Simulation summary

Crystal & Space group & Case & Method & Remark & Result & experiment \\
\hline
ordered Sc0.25In0.5Al0.25N & Amm2, #38 & at 8 gigapascals & PET-MAD-S 1.6 (machine-learned potential) & - & cell volume per atom 13.3 Å³ per atom & - \\
ordered Ga0.875Al0.125 & P-6m2, #187 & - & r²SCAN & - & formation energy 0.15 eV/atom & - \\
ordered CaHf0.5Zr0.5Sb0.5P1.5 & Pm, #6 & +0.5% (001) biaxial strain & r2SCAN+SOC & - & mean density of states in a window of roughly ±0.2 eV centred on EF 0.138 states/eV per atom & - \\
PtCoO2 & R-3m & - & vdW-DF2 & without LO-TO splitting & highest-frequency Γ mode without LO–TO splitting 638 1/cm & highest zone-centre phonon = 728 cm⁻¹ (delafossite, A1g, highest of Raman-active modes only, Raman scattering) \\
LaPt3Al2 & P6/mmm, #191 & +6.75% shear deformation between [0001] and [11-20] & r²SCAN & - & lowest zone-centre optic mode frequency (negative when imaginary) 10.56 1/cm & - \\
TiSi3C4 & P-4m2, #115 & at 4 gigapascals & r²SCAN & - & lowest zone-centre optic mode frequency (negative when imaginary) 186.2 1/cm; κl,avg (300 K) 139.4 W m⁻¹ K⁻¹; lattice thermal conductivity perpendicular to the c axis at room temperature 175.1 W m⁻¹ K⁻¹; κL,c(300 K) 68.00 W m⁻¹ K⁻¹; orientation-averaged phonon thermal conductivity at room temperature for isotopically pure material 157.8 W m⁻¹ K⁻¹ & - \\
MgAg2SiTe4 & I-4, #82 & - & DFT-LDA & - & hole effective mass (harmonic mean over directions) 0.233 mₑ & - \\
CaTiPt2Ga & I-4m2 & - & r²SCAN & - & density 9.514 g cm⁻³; mean NN distance 2.689 Å; a 4.066 Å; unit-cell parameter c 11.57 Å; Ga-site bond length averaged over the 4 nearest neighbours 2.570 Å & - \\
SrCaMgAsSb & Cmc2_1, #36 & - & r²SCAN & - & lowest zone-centre optic mode frequency (negative when imaginary) 59.29 1/cm; κl,avg (300 K) 2.668 W m⁻¹ K⁻¹; orientation-averaged phonon thermal conductivity at room temperature for isotopically pure material 2.689 W m⁻¹ K⁻¹ & - \\
GdHBr2 & P6_3/mmc, #194 & - & HSE06+D3(BJ) & - & lowest zone-centre optic mode frequency (negative when imaginary) 21.36 1/cm & - \\
zinc-blende CdSe & - & +1% (110) biaxial strain & HSE & - & theoretical lowest direct band-gap energy E_dir 1.421 eV; strain energy Es 1.295 meV/atom; mean in-plane stress (negative in compression) 0.800 GPa & unstrained CdSe (sphalerite, F-43m): band gap = 1.7 eV (300 K, direct) \\
Mn4Al3Si & P4/mmm, #123 & +0.75% (001) biaxial strain & PBEsol+SOC & - & magnetic moment per atom 0.76 μB/atom & - \\